Calculated properties

- TlCa2IrO6 in C2/m: r²SCAN net magnetic moment μ 0.00 μB/atom
- Sc2ZrS5 in C2/m: r²SCAN net magnetic moment μ 0.00 μB/atom
- perovskite EuVO3: r²SCAN net magnetic moment μ 0.00 μB/atom
- Cs2AgCuF6 in I4/mmm: r²SCAN net magnetic moment μ 0.00 μB/atom
- Ca1 O5 V2 in Cmcm: r²SCAN net magnetic moment μ 0.00 μB/atom
- Al1 Cl1 Se1 in Pnnm: r²SCAN+rVV10 net magnetic moment μ 0.00 μB/atom
- MgPt3O6 in Cmmm: r²SCAN net magnetic moment μ 0.00 μB/atom
- Br2 Na1 in C2/m: r²SCAN net magnetic moment μ 0.00 μB/atom